Calculations on an In atom (bonded to 5 O; 3.93 Å from the defect) at an O vacancy with one H 2.1 Å away (charge -1; as H on metal; the missing O was bonded to 3 In and 1 Zn; the metals nearest to the vacant site are Zn at 1.7 Å, In at 1.7 Å, In at 2.1 Å, In at 2.6 Å and Zn at 3.6 Å) in amorphous 2:1:2 indium-gallium-zinc oxide with r2SCAN (remark: such values missed their lab check, which had only other elements; a learned potential made the glass; it may ionize in a larger cell; metals trap two of the electrons, and in HSE06 such forms are almost never as stable as charge +1) yield a ¹¹⁵In NQCC (C_Q) of 153 MHz and an asymmetry parameter of the nuclear quadrupole interaction of 0.76.

With LAK on r2SCAN geometries, we obtain for an In atom (bonded to 5 O and 1 H; to 5 O without the defect; 1.91 Å from the defect) at interstitial H (charge -1; as H on metal; nearest metals Zn at 1.7 Å, In at 1.9 Å, In at 2.2 Å, In at 2.8 Å and In at 3.2 Å) in amorphous In-Ga-Zn oxide (In:Ga:Zn = 3:1:2) (remark: such values missed their lab check, which had only other elements; a learned potential made the glass; usually not the lowest form at this charge) a ¹¹⁵In NQCC (C_Q) of -295 MHz.

Calculations on an In atom (with a share of the trapped electrons; neighbours O at 2.07, 2.18, 2.20, 2.37 and 2.37 Å; nearest metal In at 2.83 Å; 2.79 Å from the defect) at interstitial H (charge -1; as a hydroxyl; nearest metals Zn at 2.5 Å, Zn at 2.6 Å, In at 2.8 Å, Ga at 2.9 Å and Zn at 3.1 Å) in low-density amorphous InGaZnO4 (5.24 g/cm³) with r2SCAN (remark: such values missed their lab check, which had only other elements; a learned potential made the glass; the structure isn't a minimum in HSE06; metals trap two of the electrons, and in HSE06 such forms are almost never as stable as charge +1) yield a ¹¹⁵In NQCC (C_Q) of -200 MHz and an asymmetry parameter of the nuclear quadrupole interaction of 0.34.

With HSE06 on r2SCAN geometries, we obtain for an In atom (bonded to 5 O; 3.80 Å from the defect) at an O vacancy holding one H (charge -1; as H on metal; the missing O was bonded to 1 In and 3 Zn; nearest metals In at 1.6 Å, Zn at 2.0 Å, Zn at 2.0 Å, Zn at 2.2 Å and Zn at 3.1 Å) in amorphous 2:1:3 indium-gallium-zinc oxide (remark: such values missed their lab check, which had only other elements; a learned potential made the glass; it may ionize in a larger cell; metals trap two of the electrons, and in HSE06 such forms are almost never as stable as charge +1) a ¹¹⁵In NQCC (C_Q) of -237 MHz.

With r2SCAN, we obtain for an In atom (neighbours O at 2.07, 2.14, 2.17, 2.22 and 2.34 Å; H at 1.82 Å; nearest metal In at 3.17 Å; 1.82 Å from the defect) at interstitial H (charge -1; as H on metal; nearest metals In at 1.8 Å, In at 1.9 Å, Zn at 2.2 Å, Zn at 3.5 Å and In at 3.5 Å) in amorphous In-Zn oxide (In:Zn = 5:1) (remark: such values missed their lab check, which had only other elements; a learned potential made the glass; usually not the lowest form at this charge) a ¹¹⁵In NQCC (C_Q) of 143 MHz and an asymmetry parameter of the nuclear quadrupole interaction of 0.57.

With LAK on r2SCAN geometries, we obtain for an In atom (bonded to 6 O; 3.82 Å from the defect) at an O vacancy holding two H (charge +2; as one H on metal and a hydroxyl; the missing O was bonded to 2 In and 2 Ga; nearest metals Ga at 1.8 Å, Ga at 1.9 Å, In at 2.7 Å, In at 3.2 Å and Ga at 3.5 Å) in indium gallium oxide (amorphous, 2 In per 1 Ga) (remark: such values missed their lab check, which had only other elements; a learned potential made the glass; includes a lasting rearrangement of the glass; the sign means little, as η is near 1) a ¹¹⁵In NQCC (C_Q) of -148 MHz.

Calculations on an In atom (bonded to 6 O; to 5 O without the defect; 3.14 Å from the defect) at an O vacancy (charge +2; the missing O was bonded to 3 In; nearest metals In at 2.2 Å, In at 2.5 Å, In at 3.1 Å, Ga at 3.5 Å and In at 3.5 Å) in amorphous In-Ga-Zn oxide (In:Ga:Zn = 3:1:1) with r2SCAN (remark: such values missed their lab check, which had only other elements; a learned potential made the glass) yield a ¹¹⁵In NQCC (C_Q) of 284 MHz and an asymmetry parameter of the nuclear quadrupole interaction of 0.16.

Calculations on an In atom (bonded to 5 O at 2.07 to 2.25 Å) (the lower in coupling of 2 such) in indium gallium oxide (amorphous, 1 In per 1 Ga) (melt-quench model no. 8, without defects) with HSE06 on r2SCAN geometries (remark: such values missed their lab check, which had only other elements; a learned potential made the glass; the sign means little, as η is near 1) yield a ¹¹⁵In NQCC (C_Q) of 275 MHz.